First-principles data

LAK on r²SCAN geometries gives an O atom (bonded to 1 Ga and 3 Zn; 3.18 Å from the defect) at an O vacancy (charge 0; the missing O was bonded to 4 Zn; nearest metals Zn at 1.4 Å, Zn at 1.9 Å, Zn at 1.9 Å, Ga at 3.3 Å and Zn at 3.5 Å) in amorphous gallium zinc oxide with an atomic Ga:Zn ratio of 1:5 (remark: such values missed their lab check; a learned potential made the glass) a NQCC C_Q for ¹⁷O of -2.47 MHz.
r²SCAN+rVV10 predicts that Si dangling bond back-bonded to two Si and one O near the interface of the Hf0.5Zr0.5O2/SiO2/Si(001) stack (0.6 Å into the Si from interface 1, the upper (001) face of Si against SiO2, total charge 0, reaction: Si• + H2 → Si-H + H) (remark: one path at one site in one model; the released atom ends up bonded, not free; the same calculation in HSE06 missed its lab check) has a relative energy of the initial state (zero: separated neutral dangling bond and H2 gas molecule) of 0.00 eV, a transition-state energy relative to the isolated neutral dangling bond and gas-phase H2 of 0.82 eV, an EFS relative to neutral DB + H2(g) of 0.14 eV and an energy of the separated products relative to the separated reactants of 1.09 eV.
PBE0-D3(BJ)/SMD//B3LYP-D4 gives Ge–H bond breaking by F⁻ attack on Ge(SiH3)2F-H in water (cluster model for SiGe) (3 further explicit waters, etchant at 1 mol/L, associative path) (remark: this method missed its lab check; the change with temperature is unreliable; ωB97M-V's barriers for Ge and SiGe are far above those from measured etch rates) a decadic logarithm of the Eyring–Polanyi rate per bond in s⁻¹ at 80 °C with etchant at 1 mol dm⁻³ of -10.1.
r2SCAN gives orthorhombic antipolar Hf0.5Zr0.5O2 (space group No. 61, Pbca) containing lutetium on 3.12% and tantalum on 3.12% of its cation sites (stress-free, one quasi-random Hf15Zr15LuTaO64 cell) (remark: not checked against measurements) a ΔE relative to the polar Pca2_1 phase of -13.1 meV per formula unit.
B3LYP-D4/C-PCM gives the aqueous Zr–O cleavage intermediate of Zr(OH)2F-OZr(OH)3 (cluster model for ZrO2) with HCl as the attacking reagent (3 further explicit waters, etchant at 1 mol/L, its parts already together, a path on which the metal first binds the new group; at this point: with the bond whole and a new group other than water on the metal) an interatomic distance r(Zr-O) for the bond to the departing group of 2.189 Å, an interatomic distance between Zr and Cl in the new bond of 2.583 Å and an angle between the newly bound group and the leaving group at the reaction center of 83 deg.
PBEsol with a finer k-mesh on r²SCAN+rVV10 geometries predicts that a shorted capacitor of tetragonal (P4mm) BaTiO3 (001) between RuO2-ended SrRuO3(001) electrodes (17 cation planes thick, ending in BaO, cubic perovskite SrRuO3 strained to fit the film, abrupt single-domain model, with Pb in place of all the outermost cations at its top interface, at the bottom electrode) (remark: the same calculation in r2SCAN+rVV10 missed its lab check; sensitive to spin; a band edge may be pinned at the Fermi level; a band edge is near the Fermi level in r2SCAN+rVV10, so carriers may spill into the film; includes any change in the interface's bonding) has a ΔΦB for electrons (P away from electrode − P toward electrode) of 0.75 eV.
r²SCAN+rVV10//rev-vdW-DF2 gives the reaction Al(N(CH3)2)(C2H5)* → Al(N(CH3)2)* + C2H5* on Al-terminated γ-TiAl(110) (remark: the same calculation in rev-vdW-DF2 missed its lab check; the slab's lower magnetic state isn't used) an activation energy from the adsorbed reactant of 0.92 eV.
PBEsol predicts that TiO2 in its rutile form ((101) film strained 25% of the way to the lattice of RuO2, space group P21/c, the ideal rutile cell's axes, single domain at 0 K and fixed strain) (remark: the same calculation in r2SCAN+rVV10 missed its lab check; functionals disagree over twofold along one direction; its symmetry isn't settled; undoped rutile TiO2 comes out much too soft) has a lowest principal static k-value of 333, an intermediate principal static relative permittivity of 397 and a largest principal component of the total (electronic + ionic) static dielectric tensor of 1040.